First-principles data

monoclinic AlGaInPAs2 (Cm) was studied in GGA-PBEsol, where its maximum phonon frequency at Γ (simulation cell) equals 412.4 cm⁻¹ and its ΔH_mix relative to Ga2AlPAs2 (Cm) and In2AlPAs2 (Cm) equals 1.637 meV atom⁻¹.
Within DFT-LDA, trigonal Mo4HfTa (P-3m1) (keeping the TaNbMo4 lattice) is found to have a N(E) within ~0.2 eV of EF of 0.693 states/eV per atom.
Within r²SCAN+SOC, SrLaSbS (R3m) is found to have a mean atomic volume of 32 A^3/atom.
FeNi2Te4 (C2/m) was studied in GGA-PBEsol, where its calculated bandgap energy equals 0.0 eV.
Within HSEsol, rhombohedral TaHf2C2 (R-3m) (keeping the Hf2ZrC2 lattice) is found to have a calculated bandgap energy of 0.0 eV.
Within HSE, orthorhombic NbNS (Immm) is found to have a calculated bandgap energy of 0.0 eV.
Within PET-OMAD-S (machine-learned potential), NbW2Mo5 (I4/mmm) is found to have a lowest ω_opt(Γ) (< 0 if imaginary) of 136.2 cm⁻¹.
CuAl2-type NiTa2 (+3% equibiaxial strain in (001), other strain components zero) was studied in EAM (force field), where its lowest ω_opt(Γ) (< 0 if imaginary) equals 74.83 cm⁻¹.
orthorhombic Cs3Br2Cl (Cmcm) was studied in DSH, where its calculated bandgap energy equals 7.7 eV.
Ba2YAgO4 (P4/mmm) was studied in mBJ, where its effective mass of electrons equals 1.29 m0.
B2 MgAu (Pm-3m) (+0.75% (001) biaxial strain) was studied in MACE-MPA-0 (machine-learned potential) (remark: without LO-TO splitting), where its highest Γ-point phonon frequency equals 183 cm⁻¹.
Within r²SCAN+D3(BJ), monoclinic TiZr2Se4S2 (C2/m) is found to have a ρ of 4.790 g/cm^3, a ⟨dNN⟩ of 2.546 Å, a length of lattice vector a of 13.50 Å, a b-axis lattice constant of 3.673 Å, a lattice parameter c of 8.907 Å and an interaxial angle β in the conventional cell of 106.6 °.
cubic InRh2Cd (Fm-3m) was studied in HSE (remark: without LO-TO splitting), where its highest Γ-point phonon frequency equals 190 cm⁻¹.
NbV2S3 (R32) was studied in SCAN, where its mean atomic volume equals 14 A^3/atom.
wurtzite indium(III) phosphide (P63mc) was studied in GFN1-xTB (tight binding), where its lowest ω_opt(Γ) (< 0 if imaginary) equals 46.25 cm⁻¹.
orthorhombic ordered Cd0.25Zn0.75S (Amm2) (+1.6% (001) biaxial strain) was studied in DFT-LDA, where its mean atomic volume equals 20 A^3/atom.
rhombohedral Ga3AlMg2O8 (R-3m) was studied in HSE, where its calculated minimum direct energy gap equals 5.377 eV.
monoclinic Ca2SrRa3Se3Te3 (Cm) was studied in r²SCAN, where its average distance d_avg from Sr to the 6 nearest atoms equals 3.260 Å and its average distance d_avg from Ca to the 6 nearest atoms equals 3.187 Å.
trigonal VMgCaI6 (P312) (+1% (0001) biaxial strain) was studied in r²SCAN+rVV10, where its net spin moment equals 0.3 μB per atom.
Within SevenNet-l3i5 (machine-learned potential), rhombohedral AlGa3Zn2O8 (R-3m) is found to have a mean atomic volume of 11 A^3/atom.
cubic AlZrSr2O6 (Fm-3m) was studied in DFT-LDA, where its mean atomic volume equals 12 A^3/atom.
monoclinic Zn2CdMgTe2S2 (Cm) was studied in GGA-PBEsol, where its aggregate shear-wave velocity VS equals 2.049 km s⁻¹ and its elastic-constant Debye temperature TD equals 232.2 K.
Within r²SCAN, trigonal Mg5SrAs4 (P-3m1) is found to have an elastic-constant Debye temperature TD of 336.3 K.
Within DFT-LDA, InAl4P4Sb (R3m) (+3% uniaxial strain along [11-20], other dimensions held) is found to have a strain energy of 8.362 meV atom⁻¹ and a uniaxial tensile stress (negative in compression) of 3.868 GPa.